Computed values

We ran r2SCAN + spin-orbit coupling on Ag₂O₂Pb (C2/c) and found that its thermopower of the undoped material at 900 K assuming DOS-proportional scattering is -802 μV/K.
We ran r2SCAN + spin-orbit coupling on TeZn (P6₃mc) and found that its thermopower of the undoped material at 900 K assuming DOS-proportional scattering is -887 μV/K.
We ran r2SCAN + spin-orbit coupling on CdMgTe₄Zn₂ (I4̄2m) and found that its thermopower of the undoped material at 900 K assuming DOS-proportional scattering is -883 μV/K.
When ZrSnS3 (Pnma) is calculated with r2SCAN + spin-orbit coupling (remark: The undoped crystal's own electrons and holes change the coefficient by 10 μV/K or more up to 10¹⁸ per cm³ at 900 K, and the second set's often at heavier doping and lower temperature too. Those values hang on the gap, and on giving electrons and holes the same relaxation time. r2SCAN usually makes a gap too narrow. HSE06 gives these bands a gap of 1.52 eV), the thermopower of the undoped material at 600 K assuming DOS-proportional scattering is 276 μV/K and the thermopower of the undoped material at 900 K assuming DOS-proportional scattering is 89 μV/K.